Computed values

Q: What does HSE06 give for V_N near the Si3N4/GaN interface on the polar faces of GaN (Si3N4/GaN interface #2 (N-polar, (000-1)), 1.4 Å on the amorphous Si3N4 side, bonded to 3 Si, E_F at the valence-band top of GaN, N2 molecules as reference) (remark: one site in one model; not checked against measurements)?
A: The formation energy, charge state +1 is 0.00 eV and the formation energy, charge state 0 is 3.30 eV.